compound & symmetry & case & functional & remark & highest zone-center phonon frequency [cm-1] \\
\hline
rhodium copper telluride RhCuTe$_{4}$ & P2/m & +0.8% uniaxial strain along [100] & PBEsol & without LO-TO splitting & 215 \\
ordered NiAl$_{0.5}$Ga$_{0.5}$ & P4/mmm & - & HSE06 & without LO-TO splitting & 310 \\